Calculated properties

Compound	Symmetry	Functional	Bulk modulus [GPa]
Gd2Ni2O5	P4/mmm	r2SCAN+U	149
Pr3Th5As8	R-3m	r2SCAN	93
Ca2Ni2Zn intermetallic	Immm, orthorhombic	r2SCAN+rVV10	68
FeCo6In3 intermetallic	P2_1/m, monoclinic	r2SCAN	140